First-principles data

According to SOGGA, Ba2Ca2SbBiS (I4mm) (remark: doubtful) has an orientationally averaged effective hole mass (harmonic average) of 0.172 mₑ.
At the rev-vdW-DF2 level, orthorhombic ordered SnNBr₀.₅I₀.₅ (#25) (remark: doubtful) shows an orientationally averaged effective hole mass (harmonic average) of 0.484 mₑ.
According to mTASK, RbMg4Sb3 (P4/mmm) has an orientationally averaged effective hole mass (harmonic average) of 0.588 mₑ.
According to rVV10, triclinic C₂₄H₂₂N₂O₄ (#2) (at 1.5 GPa) (remark: doubtful) has an orientationally averaged effective hole mass (harmonic average) of 1.836 mₑ.
According to BEEF-vdW, rhombohedral KRhS₂ (#160) has an orientationally averaged effective hole mass (harmonic average) of 1.471 mₑ, a VRH shear modulus G of 32.78 GPa, a VRH Young's modulus of 83.59 GPa, an elastic constant C11 of 123.6 GPa and an elastic constant C12 of 45.23 GPa.
At the revTPSS level, monoclinic Si₂PN₃ (#4) (on the lattice of Ge2PN3) shows an orientationally averaged effective hole mass (harmonic average) of 0.739 mₑ and an optical transition energy (median) of 5.452 eV.
According to DFT (PBEsol), tetragonal Ag₃InAl₂Se₆ (#82) (at 4 GPa) has an orientationally averaged effective hole mass (harmonic average) of 0.289 mₑ.
At the DFT (r2SCAN) level, Ag2CdSiSe4 (Pmn21) shows an orientationally averaged effective hole mass (harmonic average) of 0.749 mₑ and an optical transition energy (median) of 5.135 eV.
At the N12 level, rhombohedral CdSn₃S₃Te (#160) shows an orientationally averaged effective hole mass (harmonic average) of 1.034 mₑ.
According to DFT-LDA, AlPSe (P21/m) has an orientationally averaged effective hole mass (harmonic average) of 0.672 mₑ.
According to MGGAC, triclinic NaIBr₆ (#2) (remark: doubtful) has an orientationally averaged effective hole mass (harmonic average) of 0.812 mₑ.
According to GLLB-SC, triclinic C₄H₅N₃Se (#2) has an orientationally averaged effective hole mass (harmonic average) of 4.396 mₑ.
According to DFT (PBEsol), orthorhombic ordered In₀.₄Al₀.₆As₀.₆Sb₀.₄ (#44) (+1% biaxial strain in the (001) plane) has an orientationally averaged effective hole mass (harmonic average) of 0.099 mₑ, a strain energy of 1.340 meV atom⁻¹ and a mean biaxial stress (tension positive) of 0.786 GPa.
At the SOGGA11 level, monoclinic Li₃Y₃Pd₂PtSi₃ (#8) (Cm order) shows an orientationally averaged effective hole mass (harmonic average) of 0.263 mₑ and a ΔE relative to the Imm2 configuration of 0.004 meV atom⁻¹.
At the GFN1-xTB (tight binding) level, zincblende Si₀.₅Ge₀.₅ (+1% uniaxial strain along [001]) shows an orientationally averaged effective hole mass (harmonic average) of 0.206 mₑ, a strain energy of 0.571 meV atom⁻¹ and a uniaxial stress (+ tensile, − compressive) of 0.802 GPa.
At the DFT (r2SCAN) level, cubic MnRh₂S₄ (#227) shows an orientationally averaged effective hole mass (harmonic average) of 1.355 mₑ, a VRH shear modulus G of 43.32 GPa, a VRH Young's modulus of 114.1 GPa, a largest atomic spin magnetic moment of 4.203 μB and a Poisson's ratio (Voigt–Reuss–Hill average) of 0.317.